Calculated properties

We ran r²SCAN on SrNi10P6 (Cmce, orthorhombic) and found that its formation energy is -0.67 eV per atom.
When GdNiBC (P4/nmm, tetragonal) is calculated with r²SCAN, the electrons per atom (filled shells, Gd 5d) is 1.9, the electrons per atom (filled shells, Gd 4f) is 7.0, the band centre from the Fermi level (filled shells, Gd 4f) is -4.30 eV, the electrons per atom (filled shells, Ni 3d) is 8.8, the band centre from the Fermi level (filled shells, Ni 3d) is -2.27 eV and the electrons per atom (filled shells, B 2p) is 2.6.
We ran r²SCAN on TlSr2OsO6 (P1, triclinic) and found that its effective density of valence states at 300 K is 2.1e+20 per cm³, its distance to the next valence band of its spin is 0.05 eV and its distance to the valence top of the other spin is 0.58 eV.
When Sr2PdP (P2_1/m, monoclinic) is calculated with r2SCAN+rVV10, the field gradient Vzz (P) is -2.58 ×10²¹ V/m² and the field gradient's asymmetry (P) is 0.08.
When the 121Sb Mössbauer spectrum of Li7SbAs4 (C2/c, monoclinic) is calculated with r²SCAN, the isomer shift against InSb (Sb) is 1.02 mm/s, the quadrupole coupling (Sb) is -0.36 mm/s, the field gradient Vzz (Sb) is 0.82 ×10²¹ V/m² and the field gradient's asymmetry (Sb) is 0.19.
When Rb3Y2BiSe6 (C2/m) is calculated with r2SCAN+rVV10, the mean Bader basin volume (Rb) is 28.2 Å³, the mean Bader basin volume (Y) is 15.5 Å³, the mean Bader basin volume (Bi) is 23.8 Å³ and the mean Bader basin volume (Se) is 38.1 Å³.
We ran r2SCAN+rVV10 on KLi3Pa2Se6 (C2/m) and found that its mean Bader basin volume (K) is 20.0 Å³, its mean Bader basin volume (Li) is 4.3 Å³, its mean Bader basin volume (Pa) is 21.6 Å³ and its mean Bader basin volume (Se) is 38.9 Å³.
When Ru4Al3Si (R-3m, rhombohedral) is calculated with r²SCAN, the states at the Fermi level is 0.64 per eV per atom.
We ran r²SCAN on YSc2Rh (Pnma, orthorhombic) and found that its site moments (Y) is 0.04 μB and its site moments (Sc) is 0.08 μB.
When La2RhTl8 (P4/mmm, tetragonal) is calculated with r²SCAN, the states at Fermi level with spin-orbit coupling is 0.49 per eV per atom.
We ran r²SCAN on L12 Pt3In (Pm-3m, cubic) and found that its formation energy is -0.43 eV per atom.
When C11H8AgN5O3 (P-1) is calculated with r2SCAN+rVV10, the distance to the next valence band is 0.15 eV.
We ran r²SCAN on SrRuIrAs2 (I-4m2) and found that its mean Bader basin volume (Sr) is 19.2 Å³, its mean Bader basin volume (Ru) is 18.0 Å³, its mean Bader basin volume (Ir) is 21.1 Å³ and its mean Bader basin volume (As) is 21.3 Å³.
When YCoSn2 (Immm, orthorhombic) is calculated with r²SCAN, the permittivity at 633 nm (ε1) is 7.1 and the permittivity at 633 nm (ε2) is 18.
We ran r2SCAN+rVV10 on K2LaUS4 (P2/m) and found that its energy above hull is 5 meV/atom, its cohesive energy is 5.03 eV/atom, its density is 4.34 g/cm³ and its formation energy with spin-orbit coupling is -1.971 eV/atom.
When Ba5In2Ga (Pbam) is calculated with r²SCAN, the volume is 41.8 Å³ per atom.